DFT results

compound & symmetry & case & method & remark & result & expt. \\
\hline
WRuO$_{5}$ & P4/nmm & - & LDA & - & magnetic moment per atom 0.0 μ_B/atom & - \\
Ni$_{7}$Hf$_{4}$Ge$_{6}$ & Im-3m & uniaxially strained by +0.8% along [001] & GGA-PBEsol & - & average DOS within approximately ±0.4 eV of the Fermi level 0.742 states/eV per atom; strain energy 0.425 meV per atom; σ$_{uniaxial}$ (tensile > 0) 1.323 GPa & - \\
zinc-blende InP & F-43m & uniaxially strained by +2% along [111] & PBE+D3(BJ) & - & minimum optical phonon frequency ω$_{min}$ at the Γ point (imaginary modes negative) 292.0 1/cm & - \\
Ge$_{2}$SnTiO$_{6}$ & P4mm & - & GGA-PBEsol & without LO-TO splitting & ω$_{max}$(Γ) 868 1/cm & - \\
FeLaSr$_{2}$O$_{6}$ & R-3 & - & PET-OMat-S (machine-learned potential) & without LO-TO splitting & ω$_{max}$(Γ) 552 1/cm & - \\
W3Re & Pm-3n & - & EAM (force field) & - & V/N 16 Å³ per atom & - \\
ordered ZnSe$_{0.5}$Te$_{0.5}$ & P3m1 & - & LDA & - & bulk modulus K 58 GPa & - \\
Ga$_{3}$Pd$_{7}$ & C2/m & (001) biaxial strain, ε = -1% & GGA-PBE & - & V/N 15 Å³ per atom & - \\
Al$_{2}$In$_{2}$NAs$_{3}$ & Pm & uniaxially strained by +1.2% along [100] & LDA & - & average DOS within approximately ±0.2 eV of the Fermi level 0.085 states/eV per atom; strain energy 0.542 meV per atom; σ$_{uniaxial}$ (tensile > 0) 0.730 GPa & - \\
NbTaO$_{5}$ & I4mm & under an applied pressure of 6 GPa & GGA-PBE & doubtful & harmonic average of the effective mass of holes over crystal directions 1.515 mₑ & - \\
SiO2 & I41/amd & - & non-SCC DFTB (tight binding) & - & energy difference ΔE with respect to the P43212 phase 309.5 meV per atom & - \\
InSc$_{5}$N$_{6}$ & P2/m & - & MACE-MPA-0 (machine-learned potential) & - & minimum optical phonon frequency ω$_{min}$ at the Γ point (imaginary modes negative) 121.5 1/cm & - \\
AgPt & P3m1 & - & EAM (force field) & - & V/N 16 Å³ per atom & - \\
Hf2WVO8 & Cmmm & - & GGA-PBEsol & without LO-TO splitting & ω$_{max}$(Γ) 793 1/cm & - \\
CdS & P6$_{3}$/mmc & - & AM05 & - & total energy per atom referenced to the wurtzite (B4) structure 162.9 meV per atom & - \\
rhombohedral TiBaO$_{3}$ & R3m & - & HSEsol & - & calculated band gap E$_{g}$ 3.6 eV & TiBaO3 (P4mm): band gap = 3.3 eV (n-type) \\